DFT results

| formula | space group | theory | effective density of valence states at 300 K [per cm³] | distance to the next valence band of its spin [eV] | distance to the valence top of the other spin [eV] |
|---|---|---|---|---|---|
| GaVMo3S8 | R3m | DFT-r2SCAN | 3.9e+20 | 1.00 | 0.40 |